Task: estimate the r²SCAN result for a Zn atom (bonded to 5 O; 3.49 Å from the defect) at an O vacancy (charge 0; the missing O was bonded to 1 In, 2 Ga and 1 Zn; nearest metals In at 1.6 Å, Zn at 2.0 Å, Ga at 2.3 Å, Ga at 2.5 Å and Ga at 2.8 Å) in amorphous InGaZnO$_{4}$ (remark: not checked against measurements; a learned potential made the glass; with the core hole its sign may differ).
Answer: initial-state contribution to the Zn 1s binding energy shift from the average over Zn atoms in the defect-free film 0.30 eV and initial-state contribution to the Zn 1s binding energy shift, referenced to the same atom with no defect present 0.41 eV